First-principles data

Task: estimate the r2SCAN+rVV10 result for a (010)-oriented CaSn2Se3 surface in C2/m (t_film = 6.3 Å).
Answer: E_surf 0.72 J/m2

Q: What does DFT-LDA give for a (100)-oriented tetragonal double perovskite Sr2ZnWO6 surface (t_film = 5.5 Å) (remark: doubtful: it includes the strain energy of another functional's geometry)?
A: The E_surf is 1.27 J/m2.

Task: estimate the HSE result for a (110)-oriented MgPdAu6 surface in Fmmm (t_film = 4.7 Å) (remark: doubtful: it includes the strain energy of another functional's geometry).
Answer: E_surf 0.87 J/m2

Q: What does HSE give for a (11-20)-oriented PbCd2STe2 surface in P3m1 (t_film = 9.3 Å)?
A: The E_surf is 0.19 J/m2.

Task: estimate the r²SCAN result for the (010) surface of In2ZrTe3 in C2/m (12.8 Å film).
Answer: E_surf 0.47 J/m2

Q: What does GGA-PBEsol give for a (11-20)-oriented MgLa2HfO6 surface in R-3 (t_film = 11.4 Å) (remark: doubtful: the reference from which the result counts may be unsound)?
A: The E_surf is 1.11 J/m2.

Q: What does GGA-PBEsol give for a (100)-oriented Rh3Cu7 surface in C2/m (t_film = 12.9 Å)?
A: The E_surf is 2.42 J/m2.

Q: What does SevenNet-l3i5 (machine-learned potential) give for the (110) surface of NaBa2RuO6 in Fm-3m (5.8 Å film)?
A: The E_surf is 0.56 J/m2.

Q: What does GGA-PBEsol give for a (100)-oriented V5Cr surface in Cmmm (t_film = 8.3 Å)?
A: The E_surf is 2.80 J/m2.

Q: What does BEEF-vdW give for the (010) surface of In2Au2Sn in P21/m (7.1 Å film) (remark: doubtful: it includes the strain energy of another functional's geometry)?
A: The E_surf is 0.45 J/m2.

Q: What does HSE give for a (100)-oriented BaMg2AuSi surface in I4mm (t_film = 4.5 Å) (remark: doubtful: it includes the strain energy of another functional's geometry)?
A: The E_surf is 0.82 J/m2.

Q: What does HSE give for the (001) surface of rock-salt ThN in Fm-3m (15.4 Å film) (remark: doubtful: it includes the strain energy of another functional's geometry)?
A: The E_surf is 1.25 J/m2.

Q: What does GGA-PBEsol give for a (100)-oriented K2S3 surface in Cmc21 (t_film = 14.3 Å)?
A: The E_surf is 0.28 J/m2.

Task: estimate the HSE result for a (010)-oriented Ga3Al2As3Sb2 surface in Cm (t_film = 6.2 Å).
Answer: E_surf 0.67 J/m2

Task: estimate the SCAN+rVV10 result for the (100) surface of BiSb3Te6 in Imm2 (6.5 Å film) (remark: doubtful: it includes the strain energy of another functional's geometry).
Answer: E_surf 0.39 J/m2

Task: estimate the HSE result for a (100)-oriented Sr8Ag surface in I4/mmm (t_film = 6.8 Å) (remark: doubtful: it includes the strain energy of another functional's geometry).
Answer: E_surf 0.30 J/m2

Task: estimate the r2SCAN+SOC result for a (100)-oriented ZrAu2 surface in I4/mmm (t_film = 8.9 Å).
Answer: E_surf 1.93 J/m2

Task: estimate the MACE-MPA-0 (machine-learned potential) result for the (010) surface of Ni2GaS3 in Cc (10.8 Å film).
Answer: E_surf 0.48 J/m2

Q: What does PET-OMat-S (machine-learned potential) give for a (100)-oriented W2NiP3 surface in C2/m (t_film = 6.1 Å)?
A: The E_surf is 2.12 J/m2.

Q: What does r²SCAN give for a (100)-oriented tetragonal double perovskite Cs2AgAuCl6 surface (t_film = 3.6 Å)?
A: The E_surf is 0.17 J/m2.

Task: estimate the MS-B86bl result for the (11-20) surface of InAl2PSb2 in P3m1 (4.3 Å film) (remark: doubtful: it includes the strain energy of another functional's geometry).
Answer: E_surf 0.34 J/m2

Task: estimate the r2SCAN+rVV10 result for the (010) surface of MgCd2O3 in Cc (15.6 Å film).
Answer: E_surf 1.32 J/m2

Task: estimate the PET-OMat-S (machine-learned potential) result for a (001)-oriented PtAu5Cu6 surface in Immm (t_film = 17.7 Å).
Answer: E_surf 1.18 J/m2

Q: What does r2SCAN+D3(BJ) give for a (11-20)-oriented YLuO3 surface in R3c (t_film = 5.7 Å)?
A: The E_surf is 1.47 J/m2.

Q: What does r²SCAN give for a (100)-oriented Ru3Al2B2 surface in Cmmm (t_film = 7.6 Å)?
A: The E_surf is 2.80 J/m2.

Q: What does MS-B86bl give for the (100) surface of YFe4Si2 in P42/mnm (10.5 Å film) (remark: doubtful: it includes the strain energy of another functional's geometry)?
A: The E_surf is 1.99 J/m2.

Q: What does r²SCAN give for a (100)-oriented CaTi2Ir2 surface in I4/mmm (t_film = 4.2 Å)?
A: The E_surf is 1.64 J/m2.

Task: estimate the r²SCAN result for a (110)-oriented MnPt3Cu surface in Cmcm (t_film = 7.6 Å) (remark: not the ground state).
Answer: E_surf 2.10 J/m2

Q: What does GGA-PBEsol give for a (100)-oriented BeHg3Te4 surface in I-42m (t_film = 12.6 Å) (remark: doubtful: the cells may differ in a second way, such as a distortion that only some of them made, so their differences needn't come from the stated change)?
A: The E_surf is 0.48 J/m2.

Task: estimate the r2SCAN+rVV10 result for a (010)-oriented RbTlAu2I4 surface in I222 (t_film = 8.5 Å).
Answer: E_surf 0.19 J/m2

Task: estimate the r²SCAN result for a (100)-oriented Mo2RhNi surface in I4/mmm (t_film = 5.6 Å).
Answer: E_surf 2.95 J/m2

Task: estimate the r2SCAN+SOC result for a (11-20)-oriented BaPtZn surface in P63/mmc (t_film = 8.8 Å) (remark: doubtful: it includes the strain energy of another functional's geometry).
Answer: E_surf 0.75 J/m2